ZnO, nitrogen interstitial defect (N_i), charge +2, spin 1/2, about Cs symmetry, nucleus: O with 4 Zn at 1.93 to 1.97 Å, 2.71 Å from the atom with the most spin, mean of 2 alike
functional: PBEsol on HSE06 geometries
remark: this charge is never the stable one; the sign means little, as η is near 1
quadrupole coupling eQVzz/h of ¹⁷O: -1.84 MHz